First-principles data

* low-cristobalite SiO2(101) (single-silanol coverage: 4.9 nm⁻²), band of the bend of SiH bonded to two N and O (the higher in wavenumber of 2 such; one mode per cell) at the reacting site after the step O-SiMe3* + SiH(NMe2)3 → O-SiH(NMe2)2* + SiMe3(NMe2) (earlier: SiMe3(NMe2) binds at O-H and loses NMe2 as HNMe2), in-plane cell area of 1.6 nm²: r2SCAN+rVV10 (remark: not checked against measurements; the product may have lower forms) IR intensity per cell from the dynamic dipole normal to the surface 5.3 km/mol